DFT results

Calculations on a GeNiPtSi(0 1 0) slab (P21/m, no. 11) (film thickness 5.4 Å) with GGA-PBE yield an electron work function of 4.68 eV.